First-principles data

compound	space group	case	theory	remark	result
Al₂MnO₆Ti	R3	-	GGA-PBEsol	not the ground state	K_0 210 GPa
F₆InSb	R3̄	in the InAsF₆ lattice	mBEEF	doubtful	m_h* (harmonic average over directions) 4.328 m₀
AgZnGaS3	Cm	+2% biaxial strain in the (001) plane, other dimensions held	r²SCANh	-	computed VBM–CBM gap 1.7 eV
AuBa₂Rh	R3m	-	PET-OMat-S (machine-learned potential)	-	formation energy per atom -0.4 eV atom⁻¹
Ga₄HfZn₂Zr	I4/mmm	-	vdW-DF-cx	-	average DOS within approximately ±0.2 eV of the Fermi level 0.263 states/eV per atom
AlLiO₄Zn₂	I4̄2m	-	r²SCAN0	-	computed VBM–CBM gap 5.4 eV
andalusite (Al₂O₅Si)	-	under +3.6% shear between [100] and [001]	GGA-PBEsol	-	m_h* (harmonic average over directions) 3.110 m₀; total energy per atom referenced to zero strain 3.385 meV per atom; shear stress τ 2.793 GPa
Fe₄SiTi₃	Im3̄m	-	r²SCAN	-	average DOS within approximately ±0.2 eV of the Fermi level 0.102 states/eV per atom
Al₅As₄B₂P₃	R3m	-	r²SCAN	-	m_h* (harmonic average over directions) 0.353 m₀
Ni₂PtZr₅	P4̄m2	-	SevenNet-0 (machine-learned potential)	-	V/N 18 Å3/atom
N₉P	R3̄	-	r²SCAN+rVV10	-	m_h* (harmonic average over directions) 4.472 m₀
LiNbO3-type O₃PbZn	-	-	HSE06	-	computed lowest direct band-gap energy E_dir 1.130 eV